r2SCAN+rVV10 gives C₁₂H₈F₁₂I₂N₂ (space group P1̄) an average QTAIM atomic volume of C of 6.6 Å3, an average QTAIM atomic volume of H of 6.3 Å3, an average QTAIM atomic volume of N of 22.0 Å3, an average QTAIM atomic volume of I of 44.5 Å3 and an average QTAIM atomic volume of F of 14.5 Å3.

DFT-r2SCAN gives Pd4 Sc11 Zn9 (space group Cmmm) an average QTAIM atomic volume of Sc of 11.9 Å3, an average QTAIM atomic volume of Pd of 24.6 Å3 and an average QTAIM atomic volume of Zn of 23.2 Å3.

r2SCAN+rVV10 gives As1 Ba6 Cl3 Te2 (space group C2/m) an average QTAIM atomic volume of Ba of 30.5 Å3, an average QTAIM atomic volume of As of 46.1 Å3, an average QTAIM atomic volume of Te of 52.3 Å3 and an average QTAIM atomic volume of Cl of 34.2 Å3.

DFT-r2SCAN gives Ag4 Ge2 Sr3 (space group C2/m) an average QTAIM atomic volume of Sr of 20.4 Å3, an average QTAIM atomic volume of Ag of 28.5 Å3 and an average QTAIM atomic volume of Ge of 30.6 Å3.